{"compound": "Sc2ZnPb", "space_group": "P4/mmm", "method": "PW91+SOC", "computed bandgap [eV]": 0.0}
{"compound": "ordered Ga0.5Al0.5N", "space_group": "P3m1", "method": "GW (G0W0 from PBE)", "computed bandgap [eV]": 4.3}
{"compound": "beryllium carbide (Be2C)", "space_group": "Fm-3m", "system": "(110) in-plane biaxial strain of +2.4%, no out-of-plane cell relaxation", "method": "HSE06@PBE", "computed bandgap [eV]": 1.8}
{"compound": "TaAsCl", "space_group": "P-6m2", "system": "P-6m2-ordered, unlike-pair fraction 33%", "method": "PBE", "computed bandgap [eV]": 0.0}
{"compound": "WMo2", "space_group": "Fmmm", "method": "LDA (VWN)", "computed bandgap [eV]": 0.0}
{"compound": "zinc indium sulfide (ZnIn2S4)", "system": "2D sheet, +2.4% in-plane biaxial strain", "method": "PW91", "computed bandgap [eV]": 0.0}
{"compound": "VPtSSe3", "space_group": "P3m1", "system": "sheared by +1.5% between the [1-100] and [0001] axes", "method": "PBEsol", "computed bandgap [eV]": 0.0}
{"compound": "TaNb4CrN6", "space_group": "P3m1", "system": "ε_[11-20] = -0.8%, uniaxial", "method": "PBEsol", "computed bandgap [eV]": 0.0}